Computed values

bare AlAs(110), reaction AsH2C(CH3)3(g) → AsHC(CH3)3* + H* (dissociative adsorption; AsHC(CH3)3 goes to the Al atom and H to the As atom) at two bonded surface atoms (bare Al and bare As), A = 1.36 nm² per surface cell; HSE06-D3(BJ)//r²SCAN+rVV10 (remark: not checked against measurements); adsorption energy before reaction (negative if bound): -1.42 eV; reaction energy (from the separated reactants to the product): -1.06 eV